Calculated properties

Formula & Symmetry & Functional & Remark & ΔH$_f$ [eV/atom] \\
\hline
Ag$_3$Ge & Pm$\bar{3}$m, #221 & rSCAN & doubtful: it includes the strain energy of another functional's geometry & 0.15 \\